2H-WSe₂ was studied in r²SCAN+D3(BJ), where its lowest optical phonon at the zone centre (negative if imaginary) equals 22.42 cm⁻¹. Within DFT (LDA), In₃GaSe₃S (Cm) is found to have a formation energy of -0.54 eV/atom.